DFT results

At the r2SCAN+rVV10 level, the etch step (*Ge)2(*GeH)GeF + HF(g) + NH3(g) → (*Ge)2GeF2 + *GeH2 + NH3(g) (HF breaking the Ge-Ge dimer bond, with NH3 as the proton's relay) on (2×1)-reconstructed Ge(100) surface with each dimer atom capped by a single H (simulation cell of 1.28 nm²) (remark: this method missed its lab check on barriers) shows a ΔE‡ relative to the adsorbed reactants of 0.71 eV, a transition state energy E_TS referenced to the free reactants of -0.42 eV, an E_a,rev (from adsorbed products) of 0.53 eV and a max(E_later − E_earlier) over all pairs of states on the reaction pathway, desorption included of 0.71 eV.

According to GGA-PBEsol, an isolated Au adatom on clean β-Si3N4(0001) (remark: the same calculation in r2SCAN+rVV10 missed its lab check on barriers; the surface is metastable, as it has a lower form) has an adatom migration barrier for hopping in the most favorable direction of 1.777 eV.

At the r2SCAN+rVV10 level, a nonpolar o-phase (Pbcn) ZrO2 (111) film with 5 layers of metal ions and vacuum on both sides (clean slab, indexed to a 5.0 × 5.6 × 5.2 Å bulk cell) (remark: not checked against measurements; the Pbcn crystal isn't quite a minimum; it may have no barrier to the lower form; only metastable; the k-mesh can miss a band edge) shows a bulk-referenced electron affinity (average of the two surfaces) of 2.45 eV.

According to ωB97M-V//ωB97X-D3(BJ), the gas-phase dissociation PMe2(NEt2)⁺ → PMe(NEt2) + CH3⁺ (remark: not checked against measurements) has a dissociation energy (T = 0 K) of 5.67 eV.

According to LAK on r2SCAN geometries, an O atom (bonded to 3 In; 3.40 Å from the defect) at interstitial H (charge +1; as a hydroxyl; nearest metals Zn at 2.5 Å, Zn at 2.5 Å, In at 2.8 Å, In at 2.8 Å and Ga at 2.9 Å) in low-density a-InGaZnO4 (ρ = 5.24 g/cm³) (remark: such values missed their lab check; a learned potential made the glass; includes a lasting rearrangement of the glass) has a ¹⁷O quadrupole coupling constant (C_Q) of 3.06 MHz.

At the harmonic transition-state theory on optB88-vdW//rev-vdW-DF2 level, the reaction CH2NH* → CH2* + NH* on Al-terminated θ-CuAl2(001) (remark: the same calculation in rev-vdW-DF2 missed its lab check on barriers) shows a log₁₀ of the forward rate constant k_f (s⁻¹) at 200 °C of 0.3, a log₁₀ of the forward rate constant k_f (s⁻¹) at 300 °C of 2.7, a log₁₀ of the forward rate constant k_f (s⁻¹) at 400 °C of 4.4, a log10 of the reverse reaction rate per site in s⁻¹ at unit coverages and 300 °C of -7.3 and a log10 γ at 300 °C, γ = reaction probability per gas-surface collision of 0.0.

At the r²SCAN level, an ordered alloy formed by replacing 1 out of every 4 Ga atoms with Sc in gallium(III) nitride in P63mc (B4 parent lattice, cell formula Ga3ScN4, cell symmetry P3m1, total charge 0, complete (0001) planes of Sc, [0001] tensile test under uniaxial stress conditions) shows a true stress at 1% tensile strain of 2.72 GPa, a true stress at 2.5% tensile strain of 6.93 GPa, a true stress at 5% tensile strain of 13.8 GPa, a true stress at 7.5% tensile strain of 20.2 GPa, a true stress at 10% tensile strain of 25.6 GPa and a true stress at 12.5% tensile strain of 29.2 GPa.

At the ωB97M-V//r2SCAN+rVV10 level, the reaction CHO2* + H2 → HCOOH + H* at a full inhibitor layer of HCOOH (bound by HCOOH + OH* → CHO2* + H2O; 4.1 per nm²) on a-SiO2 with a surface OH coverage of 4.1 per nm² (A = 1.45 nm² per cell) (remark: r2SCAN+rVV10 missed its lab check on layers' densities and losses; one patch of a glass that a learned potential made; the slab has a lower form) shows a transition-state energy relative to the adsorbed state of 1.28 eV, a ΔE_TS (vs. separated reactants) of 1.19 eV, a reaction energy from the separated reactants to the adsorbed products of 0.42 eV, an overall reaction energy, separated reactants to separated products of 0.93 eV and a gaseous product desorption energy of 0.51 eV.

According to HSE, a Ga dangling bond (backed by three N) with Ge in place of the Ga near the interface of Al2SiO5 on GaN(0001) (0.8 Å inside GaN from interface 1, Al2SiO5/GaN on the (0001) Ga face) (remark: one site in one model; a hybrid's energy for a metal is a doubtful reference; not checked against measurements) has a passivation reaction energy (negative if exothermic) exchanging atoms with Ge and α-Ga (Fermi level at mid-gap of GaN) of 1.35 eV.

According to RPBE ΔSCF on r2SCAN+rVV10 geometries, a surface Ru atom (bonded to 9 Ru, and to Br of the adsorbate; level with the adsorbate-free surface's top heavy atom; one of 6 alike) beside reacted Br2 (split into 2 × Br (on Ru)) on bare Ru(0001) (coverage 0.99 per nm²) (remark: other products may be lower) has a Ru 3d5/2 core-level binding energy (CLBE, Fermi-level reference, aligned to one measured peak) of 279.69 eV and a Ru 3d5/2 core-level shift with respect to the substrate line of -0.30 eV.

At the PBEsol on rescaled r2SCAN geometries level, a freestanding 0.61-nm-thick (001)-oriented thin film of titanium aluminide in P4/mmm (3-atomic-layer film, symmetric Al termination, indexed in the four-atom cell setting) shows a g(E_F), electronic density of states per atom at the Fermi level of 0.604 states/(eV atom).

At the r2SCAN+rVV10 level, a free-standing α-Al2O3(10-10) slab (corundum, R-3c) with 12 cation layers (orientation given for a 4.8 × 4.8 × 13.0 Å bulk cell, each surface carrying 6 adsorbed H2O per 62 Å²) (remark: not checked against measurements) shows a ⟨M–OH⟩ bond length for surface OH shared by 3 metal centers of 1.97 Å, an avg. OH Bader charge (at the surface, bound to 3 cations) of -0.86 e, a mean cation–H2O bond distance for 1-fold coordinated H2O at the surface of 1.92 Å and an average Bader charge on surface H2O species coordinated to 1 metal atom of -0.07 e.

At the r²SCAN level, Cu on Zn's site next to interstitial H in wurtzite ZnO in P63mc (charge +1, Cs symmetry, local vibrational mode: the highest of 4, mainly a stretch of O-H) shows a harmonic vibrational frequency of 3545 cm⁻¹, a wavenumber ν̃ in the harmonic approximation for ²H on the defect's H site of 2579 cm⁻¹ and a harmonic wavenumber after ¹⁶O → ¹⁸O isotopic substitution of one oxygen atom 0.97 Å from the defect's hydrogen of 3534 cm⁻¹.

At the PW6B95-D3(BJ)//ωB97X-D3(BJ) level, gas-phase protolytic ligand exchange between MoF6 and HN(CH3)2 forming Mo(N(CH3)2)F5 and HF (remark: the same calculation in ωB97M-V missed its lab check on activation energies) shows a Δ‡H at 298 K (singlet PES, referenced to separated reactants) of 44.9 kJ/mol.

According to HSE06 on r2SCAN geometries, an In atom (bonded to 5 O; 2.48 Å from the defect) at an O vacancy (charge +2; the missing O was bonded to 3 In and 1 Zn; nearest metals In at 2.4 Å, In at 2.4 Å, In at 2.5 Å, Zn at 2.5 Å and Zn at 3.2 Å) in In-Ga-Zn oxide (amorphous, 4:1:1 metal atomic ratio) (remark: such values missed their lab check, which had only other elements; a learned potential made the glass) has a ¹¹⁵In quadrupole coupling C_Q (eQV_zz/h) of 476 MHz.

At the r2SCAN+rVV10 level, the reaction Si-O + HF → Si-F + H-O of one molecule with one Si-O bond in amorphous SiOCN with 11 at.% H (Si40O40N18C10H14 model) (for one 1.63 Å Si–O bond chosen for its low-energy transition state, attacked Si coordinated by 4 O, leaving O by 2 Si, Si–O–Si angle 144°) (remark: barely checked against measurements; the glass is a bond-switching model; probably about 0.2 eV too low, to judge by coupled cluster on molecules) shows a ΔE‡ (relative to the separated gas molecule and glass) of 0.19 eV and an E_act with respect to the molecule's most favorable state next to the bond of 0.79 eV.

According to unimolecular rate theory on r2SCAN-D4//PBE0-D3(BJ), gaseous Al(iPr-amd)(C2H5)2 (10 Pa in 100 Pa of N2, iPr-amd: N,N'-diisopropylacetamidinate) (remark: the same calculation in ωB97M-V missed its lab check on main-group rates) has a decadic logarithm of the overall unimolecular decomposition rate by single-step reactions, in s⁻¹, at 100 °C of -15.5, a decadic logarithm of the overall unimolecular decomposition rate by single-step reactions, in s⁻¹, at 200 °C of -9.5, a decadic logarithm of the overall unimolecular decomposition rate by single-step reactions, in s⁻¹, at 300 °C of -5.4, a decadic logarithm of the overall unimolecular decomposition rate by single-step reactions, in s⁻¹, at 400 °C of -2.0 and a T(k_tot = 0.01 s⁻¹) for one-step unimolecular decomposition of 400 °C.

At the HSE06 + a hydrogenic model with r2SCAN's band mass level, the sodium interstitial in 3R-molybdenum disulphide (remark: a lower state may be missing; this method missed its lab check) shows a donor level (0/+1) above E_v of 1.26 eV and a donor level (0/+1) below E_c of 0.08 eV.

At the DD-PBE0 on HSE06 geometries level, the lithium interstitial in baddeleyite-type hafnia (charge 0, spin 1/2, about C1 symmetry, nucleus: Hf with 7 O at 2.05 to 2.26 Å and 1 Li at 2.43 Å, with the most spin) (remark: this charge is never the stable one) shows a site spin magnetisation (Voronoi-cell integration) of 0.289 electrons.

According to HSE, the complex formed by a nitrogen-for-oxygen substitution and an oxygen vacancy defect in beta-gallium(III) oxide (minimum-energy configuration at every charge state) (remark: not checked against measurements) has a formation energy relative to the unstrained crystal at -1.5% hydrostatic volume strain, charge -1, Fermi energy at the valence band edge of 14 meV, a formation energy relative to the unstrained crystal at +1.5% hydrostatic volume strain, charge -1, Fermi energy at the valence band edge of -23 meV, a ΔE_form (-2% biaxial strain, (001) plane, q = -1, E_F at VBM) of -55 meV, a ΔE_form (+2% biaxial strain, (001) plane, q = -1, E_F at VBM) of -76 meV, a change in defect formation energy at -1% strain under uniaxial stress along [100], charge state -1, Fermi level at the VBM of 68 meV and a change in defect formation energy at +1% strain under uniaxial stress along [100], charge state -1, Fermi level at the VBM of -74 meV.

At the rev-vdW-DF2 on r2SCAN+rVV10 geometries level, one H2 molecule in Si2N2O in the amorphous state (at the migration bottleneck of one glass model, inside a ring with 5 Si, 3 N and 2 O members, centred 1.5 Å from the nearest atom before gas insertion, tightest contact 1.89 Å from guest H to host O) (remark: not checked against measurements; a learned potential made the glass) shows a permeation barrier (highest point on the lowest-barrier path through the glass, relative to the free gas) of 1.93 eV and a bottleneck energy of the easiest diffusion path through the glass, relative to the most stable site of 1.98 eV.

At the HSE level, IrGe in Pnma (relaxed using the r2SCAN functional, b the shortest axis and c the longest) shows a mean Fermi velocity v_F of 7.06 ×10⁵ m/s.

At the CCSD(T)//ωB97X-D3(BJ) level, the dissociation of GaH(AsH3) into Ga(AsH3) and H in the gas phase (remark: not checked against measurements) shows a BDE(0 K) of 2.84 eV.

According to transition-state theory on CCSD(T)//PBE0-D3(BJ), the gas-phase reaction GeBr4 + H2S → GeBr3(SH) + HBr (remark: not checked against measurements; the barrier from the reactants' complex may be much higher) has a log10 of the rate per molecule in s⁻¹ at a co-reactant partial pressure of 100 Pa and 200 °C of -12.4, a log10 of the rate per molecule in s⁻¹ at a co-reactant partial pressure of 100 Pa and 300 °C of -9.6 and a log10 of the rate per molecule in s⁻¹ at a co-reactant partial pressure of 100 Pa and 400 °C of -7.7.